Computed values

crystal; symmetry; theory; formation enthalpy [eV per atom]; expt.
LaAc₃Fe₄O₁₂; Pm; PBE+U; -2.7; -
CsTlF₃; Fm-3m; r2SCAN+rVV10; -2.5; -
Ag₂Mn₃O₈; R3m; r2SCAN+U; -1.3; -
β-germanium(IV) nitride; -; HSE06; -0.1; Ge3N4 (phase not stated): formation enthalpy -15.1 kcal/mol, or -0.0935 eV/atom (298 K)
Cr(OH)Br₂·H₂O; Cm; r2SCAN+U+rVV10; -1.2; -
CoMoCl₅; Cmcm; r2SCAN+U; -1.2; -
BaMn₂Sb₂; I4/mmm; PBE; -0.4; -
CsCuH2; Immm; r²SCAN; -0.2; -